Calculated properties

rhombohedral ordered BeMgSe₁.₅Te₀.₅ (R3m, No. 160) (under uniaxial strain of +2% in the [11̄00] direction) was studied in r²SCAN, where its volume per atom equals 23.4 Å³ per atom.
tetragonal palladium indium arsenide (Pd₅InAs) (P4/mmm, No. 123) was studied in r²SCAN, where its density of electronic states g(E) within roughly 0.2 eV on either side of the Fermi level equals 0.169 states/eV per atom.
Within DFT-LDA, trigonal barium magnesium antimonide (Ba₂MgSb₂) (P3̄m1, No. 164) is found to have a density of electronic states g(E) within roughly 0.2 eV on either side of the Fermi level of 0.096 states/eV per atom.
Within GGA-PBEsol, rhombohedral Zr₂VAl₃ intermetallic (R3̄m, No. 166) (under uniaxial strain of -1.2% in the [0001] direction) is found to have a net magnetic moment μ of 0.00 μ_B/atom.
tetragonal Sr₂Mn₂OSe₂F₂ (I4/mmm, No. 139) was studied in DFT-LDA (remark: doubtful: it includes the strain energy of another functional's geometry), where its formation energy from the elements equals -2.17 eV/atom.
monoclinic In₃BN₂As₂ (Cm, No. 8) was studied in PET-MAD-S 1.6 (machine-learned potential), where its formation energy from the elements equals -0.03 eV/atom.
orthorhombic Ta₄Au intermetallic (Fmmm, No. 69) was studied in HSE, where its formation energy from the elements equals -0.05 eV/atom.
IrGa2 (Immm) (on the lattice of IrAl2) was studied in DFT-LDA, where its density of electronic states g(E) within roughly 0.2 eV on either side of the Fermi level equals 0.229 states/eV per atom and its Fermi velocity averaged over the Fermi surface equals 7.065 10⁵ m/s.
Within PET-OMat-S+D3(BJ) (machine-learned potential), ZrTe2S6 (C2/m) is found to have a lowest optical-branch frequency at the BZ center (negative for an imaginary mode) of 44.87 1/cm.
Within r²SCAN, rhombohedral CdAlSbTe (R3m, No. 160) is found to have a formation energy from the elements of -0.40 eV/atom.
Within r²SCAN, tetragonal hafnium nickel silicide (HfNi₂Si₂) (I4/mmm, No. 139) (under uniaxial strain of -1% in the [001] direction) is found to have an avg. transverse strain εT of 0.412 %.
Within SevenNet-l3i5 (machine-learned potential), orthorhombic Tl₂PdF₃Br (Amm2, No. 38) is found to have a Debye temperature ΘD from the average sound velocity of 105.4 K.